{"formula": "D022 Al3V", "sg": "#139", "case": "structure optimized with r2SCAN", "xc": "HSE06 + Boltzmann transport with a constant mean free path", "remark": "the same calculation in r2SCAN missed its lab check; its Fermi surface is small, so slight doping could change this greatly; the mean Hall coefficient's sign depends on the scattering that is assumed", "ordinary low-field Hall coefficient RH for B ∥ a at 295 K (negative for electrons) [×10⁻¹⁰ m³/C]": -33.4, "ordinary weak-field Hall coefficient at 295 K with the field along the c axis (negative for electron-like carriers) [×10⁻¹⁰ m³/C]": 84.2, "orientationally averaged weak-field ordinary Hall coefficient at 295 K [×10⁻¹⁰ m³/C]": 5.83}
{"formula": "CH2CNH/Rh(111) adsorption system", "xc": "RPBE//rev-vdW-DF2", "remark": "the same calculation in rev-vdW-DF2 missed its lab check", "adsorbate binding energy (negative = attractive) [eV]": -1.25, "energy of formation from CH4(g), NH3(g) and H2(g) [eV]": 3.18}
{"formula": "slab model of the orthorhombic Pca21 HfO2 (001) surface (free-standing, 6 cation layers)", "case": "P ∥ c, F⁻(ads) on the P+ face and H⁺(ads) on the P− face, 1 of each per 26 Å² cell", "xc": "HSE06 on r2SCAN+rVV10 geometries", "remark": "not checked against measurements", "surface energy σ (mean of both faces, relative to the crystal and free HF at 0 K) [J m⁻²]": 1.19, "relative energy (references: bulk monoclinic P21/c and free HF, 0 K) [meV per cation]": 397.9, "bulk energy difference ΔE, parent phase minus monoclinic (P21/c) phase [meV per cation]": 72.4}
{"formula": "H/Si(111)", "case": "reaction SiCl2(g) + H* → SiHCl2* (insertion in a surface bond) at a surface Si atom, 1.15 nm² slab cell", "xc": "r2SCAN+rVV10", "remark": "not checked against measurements", "ΔE‡ (from the adsorbed state) [eV]": 0.37, "ETS − E(separated reactants) [eV]": -0.02, "reverse activation barrier Ea(rev) [eV]": 1.92, "Ea,overall (largest energy increase from any state to a later one) [eV]": 0.37}
{"formula": "c-BN", "case": "C incorporated on the B sublattice, neutral charge state with 1 unpaired electron", "xc": "HSE06 (partly with r2SCAN force constants) + T-matrix and Boltzmann transport", "remark": "the same calculation in r2SCAN missed its lab check; leaves out scattering by the defect's spin or reorientation", "defect density threshold for 10% suppression of κph at T = 300 K [cm^-3]": 2.2e+19, "defect density threshold for 50% suppression of κph at T = 300 K [cm^-3]": 3.4e+20}
{"formula": "ionizing electron–CF3CF2CHF2 collision producing CHF2CF2 + CF3⁺ + 2e in the gas phase", "case": "parent molecule: 1,1,1,2,2,3,3-heptafluoropropane", "xc": "B2GP-PLYP-D3(BJ)//ωB97X-D3(BJ)", "remark": "this method's mean absolute error is over its lab check's limit", "Eth (thermochemical, 0 K) [eV]": 12.93}
{"formula": "α-cristobalite SiO2(101) with a surface NH2 density of 4.9 nm⁻²", "case": "band of the scissor of CH2 bonded to C and N (mixed with the antisymmetric deformation of CH3 bonded to N; antisymmetric deformation of CH3 bonded to C; 2 modes per cell) at the reacting site after the step N-H* + Hf(NEtMe)4 → N-Hf(NEtMe)3* + HNEtMe, lateral cell size 1.6 nm²", "xc": "DFT-PBEsol", "remark": "not checked against measurements; one of several forms of this termination; the product may have lower forms", "surface-normal component of the infrared intensity per cell [km/mol]": 5.0}
{"formula": "the reaction Al(CH3)2Cl2* + Ir(CO)3* → Ir(CH3)(CO)3* + Al(CH3)Cl2* on Al/Ir-terminated IrAl(110)", "xc": "rev-vdW-DF2", "remark": "this method missed its lab check; further bonds break past the saddle", "transition-state energy relative to the separately adsorbed reactants [eV]": 1.33}